Calculated properties

| Crystal | Case | Functional | Remark | Result |
|---|---|---|---|---|
| *HCOOH → *CHOH + *O on Mo(321) predosed with bromine to 6.3 atoms nm⁻² | 1.11 nm² cell | r²SCAN+rVV10//rev-vdW-DF2 | not checked against measurements | reaction energy for separately adsorbed reactants and products -1.24 eV |
| Al(C$_2$H$_5$)$_2$* → Al(C$_2$H$_5$)* + C$_2$H$_5$* on Al-terminated NiAl(100) | - | r²SCAN+rVV10//rev-vdW-DF2 | this method puts whole depositions too far uphill | reaction energy for separately adsorbed reactants and products -0.79 eV |
| reaction Cu(CF3C(O)CC(CF3)O)(vtms)* → Cu(vtms)* + CF3C(O)CC(CF3)O* on Al/Cu-terminated θ-CuAl2(101) | vtms: vinyltrimethylsilane, SiC5H12 | r²SCAN+rVV10//rev-vdW-DF2 | this method puts whole depositions too far uphill; a bond is so stretched that an adsorbate may be little more than its pieces | reaction energy for separately adsorbed reactants and products -0.92 eV |
| β-ZrF4(100) with one added ZrF4 unit | ligand transfer F* + AlCl(CH3)2 → CH3* + AlFCl(CH3), which hands CH3 to the added Zr atom (originally bonded to 6 F), 1.54 nm² cell | r²SCAN+rVV10 | not checked against measurements; a surface atom is also pulled from its site | reaction energy from the separated reactants to the adsorbed products, before desorption -1.47 eV |
| α-cristobalite SiO$_2$(101) terminated by 4.9 non-geminal single silanol groups per nm² | reaction O-VO(OiPr)2* → O-VHO(OiPr)* + Me2C=O (β-hydride elimination; following O-H* + VO(OiPr)3 → O-VO(OiPr)2* + iPrOH; the grafted V is bonded to one O of the surface), 1.63 nm² cell | HSE06-D3(BJ)//r²SCAN+rVV10 | not checked against measurements | energy of reaction to the separated products 2.47 eV; ΔE$_r$ at the best site identified, products at infinite separation 2.33 eV; energy of reaction to the adsorbed products (desorption not included) 1.68 eV; product desorption energy 0.79 eV |
| the reaction SiCl3I* → SiCl3* + I* on Si-terminated Mo5Si3(110) | - | RPBE//rev-vdW-DF2 | not checked against measurements | reaction energy for separately adsorbed reactants and products -1.49 eV |
| reaction HfCp2(NH)* + H* → HfCp(NH)* + CpH* on Hf/N-terminated HfN(100) | - | optB88-vdW//rev-vdW-DF2 | this method puts whole depositions too far uphill; an adsorbate's ring lies on the surface, and has nearly left its metal | reaction energy for separately adsorbed reactants and products 0.36 eV |
| the reaction CH3Br* → CH3* + Br* on Si-terminated ZrSi2(021) (axes c < a < b) | - | RPBE//rev-vdW-DF2 | not checked against measurements | reaction energy for separately adsorbed reactants and products -2.10 eV |
| elementary step Ir(hfac)* + O* → Ir(CF$_3$C(O)CC(CF$_3$)O)* + OH* on the Ir(100) surface | hfac: hexafluoroacetylacetonate | RPBE//rev-vdW-DF2 | this method puts whole depositions too far uphill | reaction energy for separately adsorbed reactants and products -0.50 eV |
| the reaction SiH3CH3* → CH3* + SiH3* on Si-terminated Mo3Si(110) precovered with 3.7 PF3 per nm² | 1.35 nm² cell | optB88-vdW//rev-vdW-DF2 | not checked against measurements; the layer rearranges into a higher form than its reference, and a lower one may exist | reaction energy for separately adsorbed reactants and products 0.40 eV |
| the reaction SiH3I* → SiH3* + I* on Si-terminated HfSi(210) (axes b < c < a) | - | rev-vdW-DF2 | not checked against measurements | reaction energy for separately adsorbed reactants and products -0.20 eV |
| dissociation of adsorbed Ru(C$_2$H$_5$)Cl$_3$ into adsorbed Ru(C$_2$H$_4$)Cl$_3$ and H on the Al/Ru-terminated RuAl(110) surface | - | optB88-vdW//rev-vdW-DF2 | this method puts whole depositions too far uphill | reaction energy for separately adsorbed reactants and products -0.18 eV |
| carbon-bridged OSG (SiCOH) with bridging CH$_2$:O = 1:3 (model Si$_{32}$C$_{16}$O$_{48}$H$_{32}$) | reaction Si-C + CH3OH → Si-OCH3 + H-C of one molecule with one Si-C bond, lowest found in a search over such bonds | PBE0-D3(BJ) on r²SCAN+rVV10 geometries | the same calculation in r2SCAN+rVV10 missed its lab check on reaction energies; the glass is a bond-switching model | net reaction energy E$_{rxn}$ (reference: molecule in vacuum and empty glass matrix, negative values favorable) -1.28 eV |
| otherwise hydrogen-covered 4H-SiC(0001) | reaction SiH3CH3(g) → SiH2CH3* + H* (dissociative adsorption) at two neighbouring top atoms (bare Si and bare Si), 0.98 nm² cell | r²SCAN+rVV10 | not checked against measurements; its electronic state is in doubt | energy of the product relative to the separated reactants -2.95 eV |
| Ge(001)-(2×1)-Cl surface | reaction Ge2H6(g) + Cl* → GeH3* + GeH3Cl(g) (exchange with a surface group; the two bonds swap partners) at a surface Sn atom next to Ge, 2.56 nm² cell | ωB97M-V//r²SCAN+rVV10 with a CCSD(T) cluster correction | not checked against measurements; other bonds change too | reaction energy ΔE, separated reactants → separated products -0.43 eV; reaction energy from separated reactants to adsorbed products, before desorption -0.72 eV; product desorption energy 0.29 eV |
| H$_2$O(a) → OH(a) + H(a) on Ru(0001) precovered with 2.9 trimethylenemethane/nm² | 1.02 nm² cell, tmm: trimethylenemethane | optB88-vdW//rev-vdW-DF2 | not checked against measurements | reaction energy for separately adsorbed reactants and products -0.41 eV |
| CCHCHC(O)CCHCHC* dissociation into CCHCHCO* and CCHCHC* on Pt(111) | - | r²SCAN+rVV10//rev-vdW-DF2 | not checked against measurements | reaction energy for separately adsorbed reactants and products -0.54 eV |
| reaction Al(N(CH3)2)(EtCp)* → Al(N(CH3)2)* + (EtCp)* on Al-terminated Ni2Al3(10-11) | - | r²SCAN+rVV10//rev-vdW-DF2 | this method puts whole depositions too far uphill | reaction energy for separately adsorbed reactants and products -0.26 eV |
| Si(001) 2x1 (rest of the surface covered with H) | reaction GeCl3* + H* → GeCl2* + HCl(g) (elimination from an adsorbed fragment; the group's Cl leaves with the other site's H) at neighbouring atoms of two dimers in one row (Ge-GeCl3 and Ge-H), 2.36 nm² cell | HSE06-D3(BJ)//r²SCAN+rVV10 | not checked against measurements | best-site reaction energy to the separated products 1.44 eV |
| amorphous La2O3 | reaction La-O + H2 → La-H + H-O of one molecule with one La-O bond, mean over 3 typical bonds | r²SCAN+rVV10 | this method missed its lab check on reaction energies; a learned potential made the glass; the search is unsure in glasses with a metal; many such bonds gave no path; at some sites the attacked bond doesn't fully break; the product is barely a minimum; at some sites it includes a lasting rearrangement of the glass | net reaction energy E$_{rxn}$ (reference: molecule in vacuum and empty glass matrix, negative values favorable) 0.60 eV |
| Ge(111) with every top Ge atom bearing a single H | etch step (*Ge)3GeI + I2(g) → (*Ge)2GeI2 + *GeI (I2 breaking the Ge-Ge back bond), 1.25 nm² cell | HSE06-D3(BJ)//r²SCAN+rVV10 | not checked against measurements; a ligand bridges two atoms, which the equation doesn't show; other bonds change too | E(product) − E(separated reactants) 1.20 eV |
| bare amorphous HfO2 | ligand transfer O* + SOCl2 → O-SOCl* + Cl*, which hands Cl to a top Hf atom (originally bonded to 5 O), 1.19 nm² cell | RPBE//r²SCAN+rVV10 | not checked against measurements; one patch of a glass that a learned potential made; other bonds change too | E(product) − E(separated reactants) -2.02 eV |
| SiH$_2$F* dissociation to SiH$_2$* and F* on NiSi(010) with mixed Ni/Si termination (indexed with b < a < c) | - | optB88-vdW//rev-vdW-DF2 | not checked against measurements; a bond is so stretched that an adsorbate may be little more than its pieces | reaction energy for separately adsorbed reactants and products -0.64 eV |
| surface-chlorinated rutile-type TiO$_2$(110) with Cl areal densities of 2.6 nm⁻² (terminal) and 2.6 nm⁻² (bridging) | etch step *TiCl2 + *O + HF(g) + H2O(g) → *TiCl2-F + *O-H + H2O(g), where F is shared with Ti (HF splitting its H-F bond over TiCl2 and O, with H2O as the proton's relay), at a site where one Ti atom starts bonded to O at 1.83, O at 1.84, O at 1.96, O at 2.01, Cl at 2.47, Cl at 2.50 Å, 1.15 nm² cell | r²SCAN+rVV10 | not checked against measurements; includes the strain of a crowded layer; other bonds change too; sensitive to the slab's thickness; the product isn't quite the equation's | overall reaction energy, separated reactants to separated products -0.64 eV; reaction energy from the separated reactants to the adsorbed products, before desorption -1.51 eV; E$_{des}$ of the gaseous product 0.87 eV |
| β-Si$_3$N$_4$(0001) with a mixed termination of 6.0 OH nm⁻² and 6.0 NH nm⁻² | etch step (*N)2(*NH)Si(OH) + HF(g) + NH3(g) → (*N)(*NH)SiF(OH) + *NH + NH3(g) (HF breaking the Si-N back bond (to *N), with NH3 as the proton's relay), 1.50 nm² cell | RPBE//r²SCAN+rVV10 | not checked against measurements; the surface is metastable, as it has a lower form | overall reaction energy (isolated reactants to isolated products) 0.69 eV; reaction energy from separated reactants to separated products at the most favorable site found 0.01 eV; reaction energy from separated reactants to adsorbed products 0.62 eV |
| borophosphosilicate glass (Si$_{28}$B$_6$P$_4$O$_{75}$, B:P:Si = 3:2:14) | reaction Si-O + HBr → Si-Br + H-O of one molecule with one Si-O bond, lowest found in a search over such bonds | r²SCAN+rVV10 | this method missed its lab check on reaction energies; the glass is a bond-switching model | net reaction energy E$_{rxn}$ (reference: molecule in vacuum and empty glass matrix, negative values favorable) -0.19 eV |
| the reaction Rh(acac)(CO)2* + H* → Rh(CO)2* + Hacac* on Rh(100) | Hacac: acetylacetone (enol), acac: acetylacetonate | optB88-vdW//rev-vdW-DF2 | this method puts whole depositions too far uphill | reaction energy for separately adsorbed reactants and products 0.13 eV |
| hydroxylated bixbyite Y2O3(111), with 3.1 bridging OH per nm² | etch step HBr(g) → Br (on 1 Y) + H (on 1 O) (HBr splitting its H-Br bond, starting over Y and O), 1.94 nm² cell | HSE06-D3(BJ)//r²SCAN+rVV10 | not checked against measurements | E(product) − E(separated reactants) -2.57 eV |
| Si(100)-(2×1) fully covered by NH$_2$–Si–Si–H dimers, all oriented the same way within the row | etch step (*Si)2(*SiH)Si(NH2) + HBr(g) → (*Si)2SiBr(NH2) + *SiH2 (HBr breaking the Si-Si dimer bond), 1.18 nm² cell | HSE06-D3(BJ)//r²SCAN+rVV10 | not checked against measurements | E(product) − E(separated reactants) -1.15 eV |
| reaction Ti(CH3CH(CH3)O)3* → TiO(CH3CH(CH3)O)2* + CH3CHCH3* on N/Ti-terminated TiN(100) | - | optB88-vdW//rev-vdW-DF2 | this method puts whole depositions too far uphill | reaction energy for separately adsorbed reactants and products -0.71 eV |
| amorphous SiOCN containing 11 atomic percent hydrogen (modeled as Si$_{40}$O$_{40}$N$_{18}$C$_{10}$H$_{14}$) | reaction Si-C + HBr → Si-Br + H-C of one molecule with one Si-C bond, mean over 3 typical bonds | r²SCAN on r²SCAN+rVV10 geometries | the same calculation in r2SCAN+rVV10 missed its lab check on reaction energies; the glass is a bond-switching model; many such bonds gave no path | net reaction energy E$_{rxn}$ (reference: molecule in vacuum and empty glass matrix, negative values favorable) 0.91 eV |
| the reaction CH3* → CH2* + H* on Si-terminated NbSi2(10-12) precovered with 11.7 Si per nm² | 1.53 nm² cell | rev-vdW-DF2 | not checked against measurements; the layer has a lower arrangement that the search missed | reaction energy for separately adsorbed reactants and products -0.05 eV |